Calculations on a barium atom occupying an aluminum lattice site (BaAl) in ordered Ga₀.₅Al₀.₅Sb (P-4m2, No. 115) (an ordered alloy) with DD-RSH-CAM yield a shortest Ba–Sb separation, defect charge +1 of 3.13 Å, a barium displacement from the lattice site in the +1 charge state of 1.29 Å, a shortest Ba–Sb separation, defect charge -1 of 3.16 Å and a barium displacement from the lattice site in the -1 charge state of 1.37 Å.